Simulation summary

## diamond cubic silicon, N-vacancy complex (N_{Si}–V_{Si}), charge 0, spin 1/2, about Cs symmetry
PBEsol on HSE06 geometries results
N↑ − N↓ summed over all N atoms: 0.01 electrons
N↑ − N↓ summed over all Si atoms: 0.99 electrons

## gas-phase dissociation HfCp2(OH) → HfCp2 + OH
r2SCAN-D4//ωB97X-D3(BJ) results
remark: not checked against measurements; a ground state's spin is unsure
bond strength (BDE, 0 K): 5.43 eV

## W2C (P-31m), Co on C's site, the lowest of the inequivalent sites
PBEsol on r2SCAN geometries results
remark: not checked against measurements
dissolution energy of Co with bulk Co and diamond as reference states: 3.49 eV

## MoOCl4 adsorbed on bare Cu2O(111), coverage 0.81 per nm², intact
r2SCAN+rVV10 results
remark: partly dissociated, with a bond stretched by over 18%; the gap nearly closes, so it's sensitive to the cell and method; distant slab atoms move, so it may depend on the cell's size; the surface is metastable, as it has a lower form; at best metastable, as a reacted form is lower in r2SCAN+rVV10
min. d(Cl–Cu), adsorbate Cl to surface Cu: 2.16 angstrom
min. d(Mo–O), adsorbate Mo to surface O: 2.06 angstrom
min. d(O–Cu), adsorbate O to surface Cu: 1.87 angstrom
largest-magnitude change in Mo-Cl bond length on adsorption (signed): 0.469 angstrom
largest-magnitude change in Mo-O bond length on adsorption (signed): 0.088 angstrom